Hf4MnZr3 (Pmm2, no. 25), +3.38% shear strain between [001] and [010] | LDA | net magnetic moment μ 0.42 μB per atom